We ran LDA on monoclinic Ti3ZrSi4 [Pm, no. 6] and found that its electronic DOS in a window of about ±0.2 eV centered on the Fermi energy is 0.298 states/eV per atom.
We ran PBE on WP2 [C2/m] (+1.5% uniaxial strain along [010]) and found that its electronic DOS in a window of about ±0.2 eV centered on the Fermi energy is 0.296 states/eV per atom.